DFT results

Formula & Symmetry & System & Functional & Remark & Result \\
\hline
the reaction AlHF2* → AlF2* + H* on Ru(0001) & - & - & harmonic transition-state theory on RPBE//rev-vdW-DF2 & - & 200 °C forward rate constant, log10(k/s⁻¹) 13.0; 300 °C forward rate constant, log10(k/s⁻¹) 13.1; 400 °C forward rate constant, log10(k/s⁻¹) 13.1; common logarithm of the rate constant of the back reaction in s⁻¹ per site, at 300 °C and unit coverages 12.8; log10 of the reaction probability per gas-surface collision at 300 °C 0.0 \\
SiHMe3 adsorbed on dried amorphous SiO2, with strained, exposed Si and 1.4 free OH per nm² & - & coverage 0.69 per nm², reacted: split into SiC3H9 (on O) and H (on Si), 1 Si-H bond opened & r2SCAN+rVV10 & this method missed its lab check; one small patch, and a learned potential made the glass; the surface is metastable, as it has a lower form; other products may be lower & reactive chemisorption energy, gas-phase reference (negative = exothermic) -3.16 eV \\
overlayer of P atoms on hexagonal MoSi₂(10-11) (Si termination) & - & lateral cell area: 1.07 nm² & RPBE//rev-vdW-DF2 & not checked against measurements & mean energy of formation per adsorbate from PH₃(g) and H₂(g) at 0.9 per nm² -0.94 eV; mean energy of formation per adsorbate from PH₃(g) and H₂(g) at 3.7 per nm² -0.76 eV; mean energy of formation per adsorbate from PH₃(g) and H₂(g) at 5.6 per nm² -0.61 eV \\
gaseous GaH3(thf) & - & name: trihydrido(tetrahydrofuran)gallium & ωB97X-D3(BJ) & - & zero-point energy 3.826 eV \\
gaseous MoF2 & - & name: molybdenum difluoride & B2GP-PLYP-D3(BJ)//ωB97X-D3(BJ) & not checked against measurements; spin-contaminated & electron affinity at the fixed neutral geometry 0.93 eV \\
gaseous Zr(SiH3)4 & - & name: tetrakis(silyl)zirconium & PBE0-D3(BJ)//ωB97X-D3(BJ) & not checked against measurements & vertical ionization energy 8.65 eV; adiabatic ionization energy (rearranged cation) 5.97 eV; electron affinity at the fixed neutral geometry 2.15 eV; AEA 2.52 eV; anion vertical electron detachment energy (VEDE) 2.67 eV \\
adsorbed O atom on an isolated WS₂ monolayer (2H polytype) with both in-plane lattice constants expanded by 4% & - & - & dielectric-dependent range-separated hybrid r2SCAN & - & thermodynamically stable charge state with the Fermi level at mid-gap 0.00 e; q of the only stable charge state 0.00 e \\
wurtzite AlN & P63mc & Cr on Al's site & HSE06 hybrid DFT & - & nearest-neighbour Cr–N distance, charge state +2 1.78 Å; Cr off-site displacement, q = +2 0.02 Å; nearest-neighbour Cr–N distance, charge state +1 1.86 Å; Cr off-site displacement, q = +1 0.04 Å; nearest-neighbour Cr–N distance, charge state 0 1.95 Å; Cr off-site displacement, q = 0 0.07 Å \\
bare TiN(100) vs. a-SiO₂, σ(OH) = 4.1 nm⁻² & - & initial uptake of tricarbonyl(trimethylenemethane)ruthenium after the inhibitor pivalic acid (100 Pa; a layer with a one-molecule gap in each cell wherever it stays), precursor pressure of 10 Pa & transition-state theory on optB88-vdW//r2SCAN+rVV10 (no better than guessing on published processes) & r2SCAN+rVV10 missed its lab check on sticking probabilities; first steps on ideal surfaces, not a film's selectivity; one patch of a glass that a learned potential made; the limits are for a further step that takes 1 s or no time; the reference surface relaxed to a lower form; the slab has a lower form; this approach missed its lab check on selectivity; uptake on SiO2 may be too high; uptake on TiN(100) is rough & lower limit of log10 of the uptake rate on TiN(100) over that on SiO₂ at 150 °C -33.5; lower limit of log10 of the uptake rate on TiN(100) over that on SiO₂ at 250 °C -22.9; upper bound of the log10 uptake-rate ratio of TiN(100) to SiO₂ at 150 °C -24.6; upper bound of the log10 uptake-rate ratio of TiN(100) to SiO₂ at 250 °C -12.4 \\
gaseous Nb(SH)4 & - & name: tetrakis(sulfanyl)niobium & ωB97M-V//ωB97X-D3(BJ) & not checked against measurements; spin-contaminated & electron affinity at the fixed neutral geometry 1.63 eV \\
zinc blende AsGa & F-43m & carbon-on-arsenic substitution (CAs), charge -1, Td symmetry, atom: the defect's C, with 4 Ga as neighbours & r2SCAN meta-GGA & - & largest eigenvalue of the on-site force-constant matrix (all other atoms held fixed) 13.1 eV/Å²; intermediate principal value of the onsite force-constant tensor Φii (all other atoms clamped) 13.1 eV/Å²; self-force constant along the softest principal axis with the rest of the lattice frozen 13.1 eV/Å² \\
bare NiAl (110) substrate & - & Si atom (bonded to 4 O, and to Ni of the surface) of intact adsorbed Si(OEt)4, surface coverage 1.08 nm⁻² & r2SCAN on r2SCAN+rVV10 geometries & partly dissociated, with a bond stretched by over 18% & net Bader charge of the silicon atom in the ground state 2.43 e; Bader charge on Si in the core-hole state, including the charge of the hole 2.09 e; increase in the adsorbate's Bader electron population with the core hole (an overestimate of the charge transfer) 0.96 \\
gaseous SnI2 & - & name: tin diiodide & B2GP-PLYP-D3(BJ)//ωB97X-D3(BJ) & not checked against measurements; probably a little low, as the bonds to iodine come out too short & electron affinity at the fixed neutral geometry 1.56 eV; anion vertical electron detachment energy (VEDE) 1.84 eV \\
gas-phase reaction Ti(C5Me5)H(OMe)2 → Ti(C5Me5)(OMe) + MeOH & - & - & r2SCAN-D4//PBE0-D3(BJ) & not checked against measurements & enthalpy change of the reaction at 298 K 270.0 kJ mol⁻¹ \\
a-InGaZnO₄ cooled at a rate of 3 × 10¹² K/s & - & O atom (bonded to 2 Ga and 1 Zn; 3.81 Å from the defect) at an O vacancy (charge 0; the missing O was bonded to 1 In, 1 Ga and 2 Zn; nearest metals Ga at 1.5 Å, Zn at 1.5 Å, In at 2.2 Å, Zn at 2.5 Å and Zn at 3.6 Å) & HSE06 on r2SCAN geometries & such values missed their lab check; a learned potential made the glass & nuclear quadrupole coupling constant C_Q of ¹⁷O 5.26 MHz \\
a-InZnO (In:Zn = 5:1) & - & O atom (bonded to 4 In; 2.95 Å from the defect) at an O vacancy holding one H (charge +1; as H on metal; the missing O was bonded to 4 In and 1 Zn; nearest metals Zn at 1.9 Å, In at 2.4 Å, In at 2.6 Å, In at 2.8 Å and In at 2.8 Å) & LAK on r2SCAN geometries & such values missed their lab check; a learned potential made the glass & nuclear quadrupole coupling constant C_Q of ¹⁷O -1.63 MHz \\
Pt2CdZn & P4/mmm & r2SCAN structure & LAK + Boltzmann transport with a constant relaxation time & the same calculation in r2SCAN missed its lab check on Hall coefficients for a constant mean free path & 295 K ordinary Hall coeff. (low field, B along a, − for electrons, + for holes) 0.011 ×10⁻¹⁰ m³/C; low-field ordinary Hall coefficient RH at 295 K for B ∥ c 1.26 ×10⁻¹⁰ m³/C; ordinary Hall coefficient R0 in the weak-field limit at 295 K, averaged over directions (negative for electron-like carriers) 0.427 ×10⁻¹⁰ m³/C \\
Cu & Fm-3m & constant hydrostatic P = 4 GPa, tension ∥ [100], other σij relaxed, σ and ε referenced to the state under P alone & r2SCAN meta-GGA & past the first instability in r2SCAN & length of the most stretched Cu–Cu bond at 25% tensile strain 2.776 Å; length of the most stretched Cu–Cu bond at 27.5% tensile strain 2.809 Å; length of the most stretched Cu–Cu bond at 30% tensile strain 2.843 Å; length of the most stretched Cu–Cu bond at 32.5% tensile strain 2.877 Å; length of the most stretched Cu–Cu bond at 35% tensile strain 2.912 Å; length of the most stretched Cu–Cu bond at 37.5% tensile strain 2.947 Å \\
the second transition state in the aqueous cleavage of the Ge-Ge bond of GeH(OH)2-GeH3 (a cluster model of germanium) by water & - & 3 further explicit waters, in pure water, direct path with no adduct; at this point: 2 H transfers & B3LYP-D4/C-PCM & - & internuclear distance of the scissile Ge–Ge bond to the leaving group 4.162 Å; imag. freq. (abs. value) 1323 cm⁻¹ \\
splitting of SiH₃SiH* into SiH₃* and SiH* on the NbSi₂(10-12) surface with silicon as the outermost layer & - & - & optB88-vdW//rev-vdW-DF2 & not checked against measurements & ΔEr (each adsorbed species calculated separately) -0.50 eV \\
layered hexagonal (held flat) AlN with Sc on 27.1% of the cation sites & - & clamped to the wurtzite phase's (0001) plane at -1% biaxial strain, one quasi-random Al35Sc13N48 cell & r2SCAN+rVV10 & - & effective coordination number of Al 3.4; mean bond length at Al sites 1.824 Å; effective coordination number of Sc 4.2; mean bond length at Sc sites 2.016 Å; effective coordination number of N 3.4; mean bond length at N sites 1.861 Å \\
bare W(110) & - & reaction AlEt3 → AlEt2* + Et* (AlEt3 = triethylaluminium), 1.13 nm² cell & RPBE//r2SCAN+rVV10 & not checked against measurements & adsorbed-product state energy with respect to the isolated reactants -1.11 eV \\
bare, unpassivated (0001) surface of the α polymorph of Al₂O₃ & - & C atom (bonded to 3 H and C; one of 4 alike) of intact adsorbed SiH2(NEt2)2, surface coverage 0.73 nm⁻² & PBEsol ΔSCF on r2SCAN+rVV10 geometries & its lab check passed, but had no case like this; partly dissociated, with a bond stretched by over 18% & C 1s core-level binding energy (CLBE, from the surface's pre-adsorption vacuum level, aligned to one measured peak) 289.71 eV \\
gaseous AlCl3(thf) & - & name: trichloro(tetrahydrofuran)aluminium & ωB97M-V without VV10//ωB97X-D3(BJ) & - & permanent dipole moment (PDM) 7.42 D \\
In–P bond cleavage in InCl₂(H₂O)-PH₂ (a cluster model of InP) by OH⁻ in aqueous solution & - & with 3 extra water molecules treated explicitly, 1 mol L⁻¹ etchant, via hydrolysis & ωB97M-V/C-PCM//B3LYP-D4 & this method missed its lab check; the change with temperature is unreliable; the metal has fewer neighbors than in many solids, so may react far more easily than its film; the metal may hold too few waters; ωB97M-V's barriers on metals are below measured ones & log10 of the reaction rate per bond in 1/s from the Eyring equation at 80 °C with 1 M etchant -1.7 \\
gas-phase dissociation SiMe(OEt) → SiMe + OEt & - & - & B2GP-PLYP-D3(BJ)//ωB97X-D3(BJ) & not checked against measurements; a structure keeps a stray imaginary mode & 0 K bond dissociation energy 4.70 eV \\
h-BN & - & rhodium-on-boron substitution (RhB) & r2SCAN+rVV10 & - & nearest-neighbour Rh–N distance, charge state -1 1.97 Å; Rh off-site displacement, q = -1 1.33 Å; nearest-neighbour Rh–N distance, charge state -3 2.09 Å; Rh off-site displacement, q = -3 1.03 Å \\
AlSb & F-43m & (111) ISF, 3% out-of-plane compression, with work against the resulting constant stress counted in the energy & r2SCAN meta-GGA & not checked against measurements & planar fault energy 43.4 mJ/m² \\
splitting of adsorbed PF into fluorine and phosphorus adatoms on the nickel-terminated (100) face of delta-phase Ni₂Si (axes chosen so that b < a < c) & - & - & harmonic transition-state theory on rev-vdW-DF2 & this method missed its lab check on barriers; the surface itself rearranges & common logarithm of the rate constant of the back reaction in s⁻¹ per site, at 300 °C and unit coverages 2.3 \\
bare C54-TiSi2(001) & - & C atom (bonded to H and 2 C, and to Ti of the surface; one of 3 alike) of intact adsorbed Pt(MeCp)Me3, coverage 0.64 per nm² & r2SCAN ΔSCF on r2SCAN+rVV10 geometries & not checked against measurements; the thin slab distorts; the surface is metastable, as it has a lower form; partly dissociated, with a bond stretched by over 18%; at best metastable, as a reacted form is lower & core-level C 1s binding-energy shift (relative to C bonded to H, 2 C and Pt in gaseous Pt(MeCp)Me3, 1.41, 1.43 and 2.33 Å from its heavy neighbours, after adding the adsorbate-free surface's work function) -2.03 eV; initial-state part of the C 1s shift (relative to C bonded to H, 2 C and Pt in gaseous Pt(MeCp)Me3, 1.41, 1.43 and 2.33 Å from its heavy neighbours, after adding the adsorbate-free surface's work function) 0.27 eV; final-state (screening) part of the C 1s shift (relative to C bonded to H, 2 C and Pt in gaseous Pt(MeCp)Me3, 1.41, 1.43 and 2.33 Å from its heavy neighbours, after adding the adsorbate-free surface's work function) -2.30 eV \\
rock salt MgO & - & nitrogen-on-oxygen substitution adjacent to a vacant magnesium site (NO–VMg), lowest-energy structure taken separately for each charge & DD-r2SCAN & the supercell may bias an open shell's anisotropy; not checked against measurements & (dE_f/dε_∥)_min over orientations, (001) biaxial strain, tension positive, q = -2, EF = E_VBM -141 meV/%; (dE_f/dε_∥)_max over orientations, (001) biaxial strain, tension positive, q = -2, EF = E_VBM -101 meV/%; rate of change of the formation energy with uniaxial-stress tensile strain along [110], q = -2, Fermi energy at the valence band edge, lowest value over orientations -66 meV/%; upper limit over orientations of the formation energy vs. tensile strain slope, uniaxial stress along [110], charge -2, Fermi energy at the valence band edge -47 meV/% \\
amorphous oxide with a metal composition of In:Ga:Zn = 1:3:6 & - & Zn atom (bonded to 4 O; 3.78 Å from the defect) at an O vacancy (charge 0; the missing O was bonded to 1 In, 1 Ga and 2 Zn; nearest metals Ga at 1.7 Å, Zn at 1.7 Å, Zn at 1.9 Å, In at 2.8 Å and Ga at 3.5 Å) & LAK on r2SCAN geometries & such values missed their lab check; a learned potential made the glass & ⁶⁷Zn NMR quadrupolar coupling parameter C_Q 17.0 MHz \\